Computed values

HSE06 on r2SCAN geometries predicts that an O atom (bonded to 2 Ga and 1 Zn; 3.42 Å from the defect) at interstitial H (charge +1; as a hydroxyl; nearest metals Ga at 2.3 Å, Zn at 2.5 Å, Zn at 2.7 Å, In at 2.8 Å and In at 3.5 Å) in amorphous InGaZnO4 (cooled at 270 K/ps) (remark: such values missed their lab check; a learned potential made the glass; includes a lasting rearrangement of the glass) has an oxygen-17 quadrupolar coupling C_Q of 5.58 MHz.

DFT-r2SCAN predicts that an O atom (bonded to 2 In and 2 Ga; 3.73 Å from the defect) at interstitial H (charge +1; as a hydroxyl; nearest metals Ga at 2.4 Å, In at 2.5 Å, Ga at 2.5 Å, In at 2.6 Å and In at 3.3 Å) in amorphous InGaO_x (In/Ga = 3/1) (remark: such values missed their lab check; a learned potential made the glass; the sign means little, as η is near 1) has an oxygen-17 quadrupolar coupling C_Q of 2.44 MHz and a quadrupolar asymmetry parameter η_Q of 0.98.

LAK on r2SCAN geometries predicts that an O atom (bonded to 3 In; to 4 In without the defect; 2.74 Å from the defect) at an O vacancy holding two H (charge 0; as two H on metals; the missing O was bonded to 2 In and 2 Zn; nearest metals Zn at 1.9 Å, Zn at 2.3 Å, In at 2.4 Å, In at 2.6 Å and Zn at 2.7 Å) in amorphous InZnO_x (In/Zn = 1/3) (remark: such values missed their lab check; a learned potential made the glass; includes a lasting rearrangement of the glass) has an oxygen-17 quadrupolar coupling C_Q of -3.96 MHz.

DFT-r2SCAN gives an O atom (bonded to 1 In and 2 Ga; 2.92 Å from the defect) at an O vacancy (charge 0; the missing O was bonded to 3 Ga; nearest metals Ga at 1.5 Å, Ga at 1.7 Å, Ga at 2.5 Å, In at 3.0 Å and Ga at 3.3 Å) in amorphous InGaO_x (In/Ga = 1/1) (remark: such values missed their lab check; a learned potential made the glass) an oxygen-17 quadrupolar coupling C_Q of 6.14 MHz and a quadrupolar asymmetry parameter η_Q of 0.59.

HSE06 on r2SCAN geometries predicts that an O atom (bonded to 1 Ga and 2 Zn; 3.57 Å from the defect) at interstitial H (charge -1; as a hydroxyl; nearest metals Zn at 2.4 Å, Zn at 2.6 Å, Zn at 2.6 Å, Ga at 2.7 Å and In at 2.7 Å) in amorphous InGaZnO_x (In/Ga/Zn molar ratio 1/1/4) (remark: such values missed their lab check; a learned potential made the glass; the structure isn't a minimum in HSE06; it may ionize in a larger cell; metals trap two of the electrons, and in HSE06 such forms are almost never as stable as charge +1) has an oxygen-17 quadrupolar coupling C_Q of 5.13 MHz.

LAK on r2SCAN geometries gives an O atom (of a hydroxyl; neighbours In at 2.15 Å (which has 5 O), In at 2.17 Å (6 O), In at 2.35 Å (5 O); H at 0.986 Å; 0.99 Å from the defect) at interstitial H (charge -1; as a hydroxyl; nearest metals In at 2.4 Å, In at 2.5 Å, In at 2.6 Å, In at 2.7 Å and In at 2.9 Å) in amorphous In-Ga-Zn oxide (In:Ga:Zn = 10:1:1) (remark: such values missed their lab check; a learned potential made the glass; the structure isn't a minimum in HSE06; it may ionize in a larger cell; metals trap two of the electrons, and in HSE06 such forms are almost never as stable as charge +1; includes a lasting rearrangement of the glass) an oxygen-17 quadrupolar coupling C_Q of -5.54 MHz and a quadrupolar asymmetry parameter η_Q of 0.25.

HSE06 on r2SCAN geometries predicts that an O atom (bonded to 3 In and 1 Zn at 1.97 to 2.31 Å) in amorphous In-Ga-Zn oxide (In:Ga:Zn = 3:1:2) (defect-free, quenched sample 1) (remark: such values missed their lab check; a learned potential made the glass) has an oxygen-17 quadrupolar coupling C_Q of 3.41 MHz.

DFT-r2SCAN predicts that an O atom (bonded to 4 In; 3.08 Å from the defect) at an O vacancy (charge +2; the missing O was bonded to 3 In; nearest metals In at 2.1 Å, In at 2.1 Å, In at 2.3 Å, In at 3.5 Å and In at 3.6 Å) in amorphous In2O3 (a-In2O3) (remark: such values missed their lab check; a learned potential made the glass; includes a lasting rearrangement of the glass) has an oxygen-17 quadrupolar coupling C_Q of 2.46 MHz and a quadrupolar asymmetry parameter η_Q of 0.41.